H-covered Si(100)-p(2×1) with all dimers doubly occupied (one H per dimer Si), surface Si atom (bonded to 3 Si, and to O of the adsorbate; level with the adsorbate-free surface's top heavy atom) beside reacted benzaldehyde (turned into C7H7O (with H from the slab, on Si)), at a coverage of 0.85/nm² by PBEsol ΔSCF on r2SCAN+rVV10 geometries (remark: its lab check passed, but had no case like this; other products may be lower) → EB(Si 2p3/2) (adsorbate-free surface E_vac = 0, calibrated to one experimental line) 104.76 eV, Si 2p3/2 core-level shift with respect to the substrate line 0.77 eV